First-principles data

GFN1-xTB (tight binding) run on ZrTi3N4 [Cmmm], -1.6% biaxial strain in the (001) plane finished: volume = 9.2 Å³/atom
PET-MAD-S 1.6 (machine-learned potential) run on Hg6S5Se [#156] finished: volume = 26.7 Å³/atom
r2SCAN run on Zn5Mg3S8 [#6], -1% biaxial strain in the (100) plane finished: volume = 20.4 Å³/atom
PBEsol run on BaPbSn2O6 [I4mm], on the lattice of BaPbTi2O6 finished: mean distance to the nearest neighbour = 2.118 Å, mean distance from the Sn site to its 5 nearest neighbours = 1.976 Å
r2SCAN run on TiTaNb2N4 [P4/mmm] (remark: doubtful: it includes the strain energy of another functional's geometry) finished: formation energy = -1.31 eV/atom
AM05 run on cubic perovskite MnRbF3, +1% biaxial strain in the (001) plane finished: magnetic moment = 0.00 μB/atom
PBEsol run on cubic Si3N4, -1.6% biaxial strain in the (110) plane finished: energy relative to the unstrained cell = 10.74 meV/atom, mean in-plane stress, positive in tension = -13.06 GPa
PBE+D3(BJ) run on WSSe [#164], +1.5% uniaxial strain along [11-20] finished: volume = 18.8 Å³/atom
PW91 run on Ni3Pt3FeMn [#99] finished: magnetic moment = 1.16 μB/atom
LDA run on SnHfPb2O6 [#123], on the lattice of Pb2TiSnO6 finished: hole mass (harmonic mean over directions) = 0.435 m_e
PBEsol run on PbGe3Se4 [#8], +2% biaxial strain in the (010) plane finished: energy relative to the unstrained cell = 4.797 meV/atom, mean in-plane stress, positive in tension = 1.581 GPa
PBEsol run on rock-salt PbSe, +1% biaxial strain in the (111) plane, other dimensions held finished: computed band gap = 0.18 eV [measured: unstrained PbSe (cubic, Fm-3m): band gap 0.27 eV (300 K)]